At the PBEsol+U level, tetragonal AgCuB2S4 (I-4) (+1.2% (100) biaxial strain) shows an atomic volume of 14.9 A^3/atom.
According to MACE-MPA-0 (machine-learned potential), orthorhombic NiSc2In2 (Fmmm) (remark: doubtful: it relaxed to a cell whose proportions differ from the given one's by over 8%) has an atomic volume of 20.5 A^3/atom.
According to r2SCAN, Ag2CS3 (P21/m) has an avg. NN distance (S) of 1.710 Å.
According to r²SCAN+rVV10, tetragonal Bi2Cu2O2SSe (P4mm) has a lattice constant a of 3.877 Å, a cell parameter along the c axis of 8.750 Å, a D_calc of 8.687 g/cc and an average nearest-neighbor distance ⟨dNN⟩ of 2.350 Å.